{"formula": "AlCl insertion step at the H₃C–SiH₃ bond", "xc": "HSE06 (Psi4)", "insertion barrier [kJ/mol]": 167.23, "reaction energy [kJ/mol]": -74.96, "singlet-triplet gap of the attacker [kJ/mol]": 269.79}
{"formula": "O/Re(1 ML)/W/Ta(110) (ε = -4.8%)", "xc": "BEEF-vdW (Quantum ESPRESSO)", "O adsorption energy at 1/4 ML [eV]": -3.31, "O adsorption energy from 1/4 to 1/2 ML [eV]": -3.13, "O adsorption energy from 1/2 to 1 ML [eV]": -2.64, "change in work function at 1/4 ML [eV]": 0.32, "upright O vibration at 1/4 ML [cm⁻¹]": 490}
{"formula": "O jump along Si⁰–Si²⁺–O in SiO₂/Si(001) interface model A at a strain of +5.0% (entry 30, d(Si–Si) = 2.39 Å, ∠Si–O–Si = 141°)", "xc": "PET-MAD (a learned potential)", "energy change in the hop [eV]": 4.89, "migration barrier [eV]": 5.00}
{"formula": "As migrating along the Si⁰–Si³⁺–O path at the Si(111)/SiO₂ interface (model A, entry 13, Si–Si distance 2.34 Å, Si–O–Si angle 133°) under -8.5% strain", "xc": "PET-MAD (a learned potential)", "formation energy relative to the atom in crystalline Si [eV]": 2.60, "energy change in the hop [eV]": 2.76}
{"formula": "As for Ge in the film (site 5, with 5 Ti, 1 Ge and 1 Si as neighbours) at a contact of amorphous Ti0.33(Si,Ge)0.67 on Si0.5Ge0.5, sample 2", "xc": "HSE06 + spin-orbit coupling", "segregation energy from the bulk [eV]": -1.18, "shift of the electron barrier [eV]": -0.0177}
{"formula": "-3%-strained nickel (111) surface with adsorbed O atoms", "xc": "PET-MAD (a learned potential)", "O adsorption energy at 1/4 ML [eV]": -3.42, "O adsorption energy from 1/4 to 1/2 ML [eV]": -2.25, "O adsorption energy from 1/2 to 1 ML [eV]": -0.285, "upright O vibration at 1/4 ML [cm⁻¹]": 571}
{"formula": "Ga-doped a-Ti₀.₅₀Si₀.₅₀/Si contact (sample 1, dopant on Si site 1 in plane 3, with 4 Si neighbors)", "xc": "HSE06 + spin-orbit coupling", "segregation energy from the bulk [eV]": -1.43, "shift of the electron barrier [eV]": 0.230}
{"formula": "Σ13(510) Mo grain boundary with C at interstitial site 1", "xc": "LDA (CP2K, unrelaxed, basis: double-ζ polarised)", "specific resistance [fΩ m²]": 0.6279}
{"formula": "+6.5%-strained iridium (111) surface with adsorbed O atoms", "xc": "PET-MAD (a learned potential)", "O adsorption energy at 1/4 ML [eV]": -3.52, "O adsorption energy from 1/4 to 1/2 ML [eV]": -2.56, "O adsorption energy from 1/2 to 1 ML [eV]": -1.75, "upright O vibration at 1/4 ML [cm⁻¹]": 383}
{"formula": "Σ27(115) grain boundary in Cu with a vacancy at the loose site", "xc": "LDA (SIESTA, unrelaxed, minimal basis)", "specific resistance [fΩ m²]": 0.4679}
{"formula": "a Σ7 twist (0001) grain boundary in Ru with its tight atom taken out", "xc": "PET-MAD (a learned potential)", "segregation energy per defect [eV]": -0.718, "boundary energy [J/m²]": 1.64, "excess volume [Å]": 0.326}
{"formula": "In-doped a-Ti₀.₃₃Si₀.₆₇/Si contact (sample 2, dopant on Si site 1 in plane 4, with 4 Si neighbors)", "xc": "a tunnelling model on r2SCAN (VASP, relaxed, force limit: 0.01, spin orbit: False)", "log10 of the contact resistivity in Ω cm²": -9.34}
{"formula": "Ga substituting for Ge in the amorphous Ti₀.₅₀(Si,Ge)0.50 contact film on Si₀.₅Ge₀.₅ (site 10, 8 Ti neighbors, sample 17)", "xc": "r2SCAN (our DFT code, unrelaxed, k points: 4)", "segregation energy from the bulk [eV]": 0.191, "shift of the electron barrier [eV]": -0.000567}
{"formula": "B-doped a-Ti₀.₅₀Si₀.₅₀/Si contact (sample 26, dopant on Si site 1 in plane 3, with 4 Si neighbors)", "xc": "a tunnelling model on r2SCAN (our DFT code, on VASP's structure, k points: 4)", "log10 of the contact resistivity in Ω cm²": -9.04}
{"formula": "Ga(CH₃) insertion step at the H₃Si–AsH₂ bond", "xc": "OrbMol (a learned potential, on PBE0 structures)", "binding energy of the complex [kJ/mol]": 9.12, "reaction energy [kJ/mol]": -100.61}
{"formula": "P for Si in plane 2 (site 3, with 1 Ti, 2 Ge and 2 Si as neighbours) at a contact of amorphous Ti0.62(Si,Ge)0.38 on Si0.5Ge0.5, sample 2", "xc": "a tunnelling model on HSE06 + spin-orbit coupling", "log10 of the contact resistivity in Ω cm²": -8.96}
{"formula": "Si²⁺–O–Si⁴⁺ diffusion path of B across bridge #21 (150° angle at O) at the model B Si(001)–SiO₂ interface for the q = +1 charge state", "xc": "HSE06 (VASP, on a learned potential's structure)", "formation energy relative to the atom in crystalline Si and a host with the same charge [eV]": 1.52, "energy change in the hop [eV]": 0.169}
{"formula": "a (11-22) grain boundary in Ru with C in hole 1", "xc": "PET-MAD (a learned potential)", "segregation energy per defect [eV]": -0.998, "excess volume [Å]": 0.279}
{"formula": "oxygen chemisorbed on a one-atom-thick vanadium overlayer on the (111) face of nickel at +4 percent strain", "xc": "PET-MAD (a learned potential)", "O adsorption energy at 1/4 ML [eV]": -5.79, "O adsorption energy from 1/4 to 1/2 ML [eV]": -5.39, "O adsorption energy from 1/2 to 1 ML [eV]": -4.34, "upright O vibration at 1/4 ML [cm⁻¹]": 568}
{"formula": "silicon diffusion via Si¹⁺-Ge-O (Ge on an interface Si¹⁺ site) at the SiO₂/Si(111) interface (model A, entry 16, Si-Si bond length 2.30 Å, Si-O-Si bond angle 135°)", "xc": "HSE06 hybrid DFT", "formation energy relative to the atom in crystalline Si [eV]": 0.787, "energy change in the hop [eV]": 0.399, "migration barrier [eV]": 2.41}
{"formula": "insertion of SiF₂ into the H₃Si–Br bond", "xc": "CCSD(T) (PySCF, basis: jun-cc-pV(T+d)Z)", "binding energy of the complex [kJ/mol]": 10.76, "insertion barrier [kJ/mol]": 65.47, "reaction energy [kJ/mol]": -132.42}
{"formula": "insertion of InF into the H₃Si–I bond", "xc": "OrbMol (a learned potential, on PBE0 structures)", "binding energy of the complex [kJ/mol]": 28.67, "insertion barrier [kJ/mol]": 119.42, "reaction energy [kJ/mol]": -11.84}
{"formula": "Si diffusion step along the Si(I)-O-Si(III) bridge at the Si(110)-SiO₂ boundary strained by +3.2% (structure C, across 29, 144° Si-O-Si angle)", "xc": "PET-MAD (a learned potential)", "formation energy relative to the atom in crystalline Si [eV]": 2.24, "migration barrier [eV]": 1.81}
{"formula": "a (11-21) grain boundary in Ru with S for its roomy atom, in a 2-fold cell", "xc": "PET-MAD (a learned potential)", "segregation energy per defect [eV]": -1.07, "boundary energy [J/m²]": 0.276, "excess volume [Å]": 0.331}
{"formula": "Mo Σ5(310) grain boundary with O at interstitial site 1", "xc": "r2SCAN (VASP, on a learned potential's structure, mesh ang: 32)", "segregation energy per defect [eV]": -1.81}
{"formula": "P-doped a-Zr₀.₅₀Si₀.₅₀/Si contact (sample 3, dopant on Si site 1 in plane 1, with 4 Si neighbors)", "xc": "HSE06 + spin-orbit coupling", "segregation energy from the bulk [eV]": -0.769, "shift of the electron barrier [eV]": -0.145}
{"formula": "Σ17(410) grain boundary in Cu with substitutional C at the tight site", "xc": "r2SCAN meta-GGA", "segregation energy per defect [eV]": -0.335, "boundary energy [J/m²]": 0.776, "excess volume [Å]": 0.468, "specific resistance [fΩ m²]": 0.5097}
{"formula": "a Σ5(310) grain boundary in Mo with S for its roomy atom, in a 2-fold cell", "xc": "PET-MAD (a learned potential)", "segregation energy per defect [eV]": -1.55, "excess volume [Å]": 0.619}
{"formula": "+1.5%-strained rhenium (0001) surface with adsorbed O atoms", "xc": "BEEF-vdW (Quantum ESPRESSO)", "O adsorption energy at 1/4 ML [eV]": -3.67, "O adsorption energy from 1/4 to 1/2 ML [eV]": -3.61, "O adsorption energy from 1/2 to 1 ML [eV]": -3.26, "change in work function at 1/4 ML [eV]": 0.17}
{"formula": "Σ5(210) grain boundary in Cu with O in hole 1 and C in hole 2 and O in hole 3, in a 2-fold cell", "xc": "PET-MAD (a learned potential)", "segregation energy per defect [eV]": -0.69, "boundary energy [J/m²]": -0.189, "excess volume [Å]": 1.25}
{"formula": "B for Si in plane 3 (site 1, with 4 Si as neighbours) at a contact of amorphous Ni0.50Si0.50 on Si, sample 1", "xc": "a tunnelling model on r2SCAN (VASP, relaxed)", "log10 of the contact resistivity in Ω cm²": -9.32}
{"formula": "CF₂ insertion step at the H₃Si–PH₂ bond", "xc": "OrbMol (a learned potential, on PBE0 structures)", "binding energy of the complex [kJ/mol]": -0.61, "insertion barrier [kJ/mol]": 81.43, "reaction energy [kJ/mol]": -168.33}